{"formula": "rhombohedral chromium rhodium nitride (Cr2RhN)", "sg": "R3m, rhombohedral", "xc": "r2SCAN+rVV10", "density of states within about 0.2 eV of the Fermi energy [states/eV per atom]": 0.862, "mean Fermi velocity ⟨vF⟩ [10⁵ m/s]": 2.748}
{"formula": "(1 1 0)-oriented tetragonal Ti-Co-Ag-Al compound TiCoAgAl surface", "sg": "P4mm, tetragonal", "case": "8.0-Å-thick slab", "xc": "GGA-PBEsol", "surface energy σ [J/m^2]": 1.63}
{"formula": "(11-20)-oriented hexagonal MgPbSSe surface", "sg": "P-6m2, hexagonal", "case": "4.0-Å-thick slab", "xc": "HSE", "computed smallest valence-to-conduction band gap at the same k-point [eV]": 2.759}
{"formula": "WIr2In", "sg": "P4/mmm", "xc": "SevenNet-0 (machine-learned potential)", "lowest Γ-point phonon frequency excluding acoustic modes (imaginary reported as negative) [1/cm]": 10.41}
{"formula": "rhombohedral gallium aluminum phosphide (Ga4AlP5)", "sg": "R3m, rhombohedral", "case": "(11-20) surface, 5.8-Å-thick slab", "xc": "AM05", "electron affinity (EA) [eV]": 4.91}
{"formula": "hexagonal Rh-Cu compound Rh3Cu", "sg": "P-6m2, hexagonal", "case": "neutral vacant rhodium site (next to 12 Rh), calculated in a cell of 36 atoms", "xc": "HSE", "remark": "doubtful: the average over energy may be far from the value at the Fermi level itself, and can even change the other way", "density of states within about 0.4 eV of the Fermi energy [states/eV per atom]": 1.015}
{"formula": "trigonal lanthanum platinum zinc boride (La3Pt9ZnB2)", "sg": "P-3m1, trigonal", "case": "substitutional chlorine on the boron site, substitution level 1/4", "xc": "rev-vdW-DF2", "density of states within about 0.4 eV of the Fermi energy [states/eV per atom]": 0.275}
{"formula": "LiMoOsAl", "sg": "F-43m", "case": "(110) surface, 8.5 Å film", "xc": "HSE", "computed band gap Eg [eV]": 0.00}